VHf4C5 in R-3m, Vac_Hf⁰ defect (site 1 of 2), 30-atom supercell, referenced to the pure elements | MS-PBEl (remark: doubtful: it includes the strain energy of another functional's geometry) | formation energy 9.47 eV
ZnPd4Ti4 in I4/mmm, V_Pd⁰ defect, 27-atom supercell, referenced to the pure elements | r2SCAN | formation energy 2.33 eV
AlGa4InP6 in Pmm2, Al_Ga⁰ defect (site 4 of 4), 24-atom supercell, referenced to the pure elements | r²SCAN+rVV10 | formation energy -0.43 eV
SnInAg5 in C2/c, V_In⁰ defect, 28-atom supercell, referenced to the pure elements | PBEsol | formation energy 1.13 eV
Pt2Rh4Sc2B in I4/mmm, V_Pt⁰ defect, 36-atom supercell, referenced to the pure elements | r²SCAN+SOC (remark: doubtful: it includes the strain energy of another functional's geometry) | formation energy 2.64 eV
Al7Cu in P1, V_Cu⁰ defect, 32-site supercell, μ_Cu at the Cu-rich limit | PBEsol | formation energy 0.90 eV
Cu6AgIr in P4/mmm, Cu_Ag⁰ defect, 32-atom supercell, referenced to the pure elements | r²SCAN+SOC (remark: doubtful: it includes the strain energy of another functional's geometry) | formation energy -0.21 eV
Rh4MgSr2Ge3 in P-4m2, Ge_Rh⁰ defect (site 2 of 3), 30-atom supercell, referenced to the pure elements | optB86b-vdW (remark: doubtful: it includes the strain energy of another functional's geometry) | formation energy 1.69 eV
GaIn6P4As3 in P1, V_In⁰ defect (site 1 of 6), 28-atom supercell, referenced to the pure elements | r²SCAN+D3(BJ)-ATM (remark: doubtful: it includes the strain energy of another functional's geometry) | formation energy 3.93 eV
Ge3Si13 in Pmm2, neutral Si vacancy (site 9 of 9), 32-atom cell, Ge-rich | mBEEF (remark: doubtful: it includes the strain energy of another functional's geometry) | formation energy 3.83 eV
Al5Ag3 in P4mm, V_Al⁰ defect (site 1 of 5), 32-site supercell, μ_Al at the Al-rich limit | PBEsol (remark: doubtful) | formation energy 0.82 eV
YAg5 in F-43m, neutral Y-on-Ag antisite (6-fold site), 24-atom cell, Ag-rich | PET-MAD-S 1.6 (machine-learned potential) | formation energy 1.56 eV
AlIrO4 in I41md, V_Ir⁰ defect, 48-atom supercell, referenced to the pure elements | PBEsol | formation energy 7.78 eV
Ga4Se3S in Pmn21, neutral Se vacancy (site 2 of 3), 32-atom cell, from the pure elements | rVV10 | formation energy 2.58 eV
Ga2Te5 in C2/m, neutral Te-on-Ga antisite, 35-atom cell, Te-rich | r²SCAN+D3(BJ)-ATM | formation energy 1.12 eV
CdPbSeTe in P1, Te_i⁰ defect, 36-atom supercell, referenced to the pure elements | HSE06 (remark: doubtful: it includes the strain energy of another functional's geometry) | formation energy 0.62 eV
HZn2BO4 in P21, V_Zn⁰ defect (site 2 of 2), 32-atom supercell, referenced to the pure elements | SOGGA (remark: doubtful: it includes the strain energy of another functional's geometry) | formation energy 5.94 eV
Ni2CuAl3 in P21/m, neutral O interstitial, 24-atom cell, from the pure elements | vdW-DF2 (remark: doubtful: it includes the strain energy of another functional's geometry) | formation energy -0.77 eV
Zn8SSeTe6 in Pmm2, V_Te⁰ defect (site 2 of 3), 32-atom supercell, referenced to the pure elements | HSE06 (remark: doubtful: it includes the strain energy of another functional's geometry) | formation energy 3.17 eV
GaAl4P2As3 in I-4m2, neutral Ga-on-Al antisite (next to 2 As and 2 P), 50-atom cell, from the pure elements | LDA (remark: doubtful: it includes the strain energy of another functional's geometry) | formation energy 0.39 eV
Co3Pt13 in Amm2, neutral Co vacancy (next to 2 Co and 10 Pt), 32-atom cell, Co-rich | PBEsol | formation energy 1.21 eV
VMnGa in I4mm, neutral V vacancy, 27-atom cell, from the pure elements | PBEsol | formation energy 1.75 eV
Ga2Zn2Y in P4/nmm, V_Ga⁰ defect (4-fold site), 30-atom supercell, referenced to the pure elements | HSE06 (remark: doubtful: it includes the strain energy of another functional's geometry) | formation energy 1.12 eV
Sr2RuCoSi2 in P-4m2, neutral Si vacancy, 24-atom cell, from the pure elements | PBEsol | formation energy 3.48 eV